DFT results

[r²SCAN+rVV10] NbMoS3Se [P3m1]: volume = 19 Å³ per atom